Simulation summary

- methylated amorphous SiO2 (a model of SiOCH), with 2.8 Si-CH3 and 1.4 OH per nm², reaction OH* + OctPO3H2 → C8H18O3P* + H2O (OctPO3H2 = octylphosphonic acid), 2.90 nm² cell, gas at 10 Pa: transition-state theory on rev-vdW-DF2//r²SCAN+rVV10 (remark: this method missed its lab check on sticking probabilities; one patch of a glass that a learned potential made; the slab may have a lower form) log10 of the net rate per site in s⁻¹, ignoring competing reactions (150 °C) 0.8, log10 of the net rate per site in s⁻¹, ignoring competing reactions (250 °C) -0.3, log10 of the net rate per site in s⁻¹, ignoring competing reactions (350 °C) -1.1, log10 of the net rate per site in s⁻¹, ignoring competing reactions (450 °C) -1.7
- clean W(110), reaction MoO2(acac)2 → MoO2(acac)* + acac* (MoO2(acac)2 = bis(acetylacetonato)dioxomolybdenum), 1.48 nm² slab cell, gas phase at 10 Pa: transition-state theory on rev-vdW-DF2//r²SCAN+rVV10 (remark: this method missed its lab check on sticking probabilities; a higher saddle may lie on the way; other bonds change too; the adsorbed molecule has a nearly broken bond; the product can fall back, so it assumes a further step that takes 1 s; with estimated vibrations) log10 of the net rate per site in s⁻¹, ignoring competing reactions (150 °C) 3.2, log10 of the net rate per site in s⁻¹, ignoring competing reactions (250 °C) 2.3, log10 of the net rate per site in s⁻¹, ignoring competing reactions (350 °C) 1.7, log10 of the net rate per site in s⁻¹, ignoring competing reactions (450 °C) 1.3
- bare Ru(0001), reaction Ru(tmm)(CO)3 → Ru(tmm)(CO)2* + CO* (Ru(tmm)(CO)3 = tricarbonyl(trimethylenemethane)ruthenium) at a full inhibitor layer of aniline (bound by aniline → C6H6N* + ½ H2; 1.9 per nm²), less one molecule per cell,, 1.57 nm² cell, gas at 10 Pa: transition-state theory on optB88-vdW//r²SCAN+rVV10 (remark: not checked against measurements; the product can fall back, so it assumes a further step that takes 1 s; with estimated vibrations) log10 of the net rate per site in s⁻¹, ignoring competing reactions (150 °C) 2.4, log10 of the net rate per site in s⁻¹, ignoring competing reactions (250 °C) 1.9, log10 of the net rate per site in s⁻¹, ignoring competing reactions (350 °C) 1.6
- a-Si3N4 with an areal density of 4.3 per nm² for NH2 and 4.3 per nm² for NH, reaction N-H* + AlMe3 → N-AlMe2* + CH4 (AlMe3 = trimethylaluminium), 1.16 nm² slab cell, gas phase at 10 Pa: transition-state theory on r²SCAN+rVV10 (remark: this method missed its lab check on sticking probabilities; its edge-sharing tetrahedra may be unusually reactive; one patch of a glass that a learned potential made; the slab has a lower form) log10 of the net rate per site in s⁻¹, ignoring competing reactions (150 °C) 1.9, log10 of the net rate per site in s⁻¹, ignoring competing reactions (250 °C) 3.7, log10 of the net rate per site in s⁻¹, ignoring competing reactions (350 °C) 3.2, log10 of the net rate per site in s⁻¹, ignoring competing reactions (450 °C) 2.5